Task: estimate the r²SCAN result for an O atom (bonded to 2 Ga and 1 Zn at 1.83 to 2.07 Å) in InGaZnO$_{4}$ quenched into the amorphous state at 270 K ps⁻¹ (defect-free, melt-quenched sample 8) (remark: such values missed their lab check; a learned potential made the glass).
Answer: quadrupole coupling C_Q of ¹⁷O 3.38 MHz and field-gradient asymmetry η 0.81